Computed values

rhombohedral Y6WO12(01-12)/wurtz-stannite Cu2ZnSiS4(110) interface by r2SCAN+rVV10 => interface separation energy 1.06 J m-2, closest atomic contact across the interface 2.00 angstrom, potential step due to the interface dipole -1.96 eV
YTaO4(010) (M′-fergusonite type)–Ir(111) interface by r2SCAN+rVV10 (remark: this method failed a lab check: a work of adhesion's change between two substrates) => work of interfacial separation per unit area 0.79 J m-2, work of adhesion (capped at twice the metal surface energy) 0.79 J m-2, angle of contact 137 deg
cubic AlP(110)/tetragonal CuGaS2(110) interface, fit 4 by r2SCAN+rVV10 => interface separation work (W_sep) 0.69 J m-2, minimum atom–atom separation across the interface 2.19 angstrom, interface dipole barrier -0.05 eV
rhombohedral Bi4Se3(0001)/tetragonal MgF2(100) interface by r2SCAN+rVV10 (remark: this method failed a lab check: work of separation) => interface separation energy 0.19 J m-2
Fd-3m MgCu2(100) on I-42d ZnSiAs2(100) by r2SCAN+rVV10 (remark: this method failed a lab check: work of separation) => interface separation energy 1.71 J m-2
cubic ScAl3(111)/hexagonal Ti(0001) interface by r2SCAN+rVV10 => interface separation energy 3.86 J m-2, closest atomic contact across the interface 2.82 angstrom, work function difference (ScAl3 minus Ti) -0.35 eV
SrF2(111) (fluorite type)–CoAl(110) interface by r2SCAN+rVV10 (remark: this method failed a lab check: a work of adhesion's change between two substrates) => work of interfacial separation per unit area 0.44 J m-2, work of adhesion (capped at twice the metal surface energy) 0.44 J m-2, angle of contact 147 deg
orthorhombic CaTi2O4(001)/cubic RuSi(100) interface by r2SCAN+rVV10 (remark: this method failed a lab check: work of separation) => interface separation energy 2.20 J m-2
Ce(001) on TiO2-ended BaTiO3(001) (cubic perovskite structure) by r2SCAN+rVV10 (remark: this method failed its lab check) => work of interfacial separation per unit area 2.76 J m-2, work of adhesion (capped at twice the metal surface energy) 2.76 J m-2, angle of contact 28 deg
Pm-3m ScPt3(110) on I4/mcm V5Si3(110) by r2SCAN+rVV10 => interface separation energy 4.81 J m-2, closest atomic contact across the interface 2.30 angstrom, work function difference (ScPt3 minus V5Si3) 0.63 eV
Ta2C(01−11) (anti-CdI2 type)–Au(001) interface by r2SCAN+rVV10 => work of interfacial separation per unit area 3.33 J m-2, work of adhesion (capped at twice the metal surface energy) 2.79 J m-2, angle of contact 0 deg, interface spacing 2.00 angstrom
tetragonal BaTe3(101)/β-Ba2TiO4(001) interface by r2SCAN+rVV10 => interface separation energy 0.63 J m-2, closest atomic contact across the interface 2.51 angstrom, potential step due to the interface dipole 1.82 eV